Computed values

SevenNet-0 (machine-learned potential) run on Ca₂Rh₃As (R3̄m), neutral H interstitial, 24-atom simulation cell, with respect to the elemental phases finished: energy of formation = -0.45 eV